First-principles data

According to HSE, Sc₄Ni₃In [R3̄m] (in the unit cell of Sc₄Pd₃In) has a DOS near EF (about ±0.2 eV) of 0.501 states/eV per atom, a VRH shear modulus G of 22.49 GPa, a VRH Young's modulus of 60.47 GPa, an elastic stiffness coefficient c11 of 95.18 GPa, an elastic stiffness coefficient c12 of 63.00 GPa and an elastic stiffness coefficient c13 of 39.07 GPa.
According to r²SCAN, Hf [Fm3̄m] has a DOS near EF (about ±0.2 eV) of 1.345 states/eV per atom, an average electron speed at the Fermi level of 4.597 10⁵ m/s and an energy relative to the R3̄m phase of 48.28 meV atom⁻¹.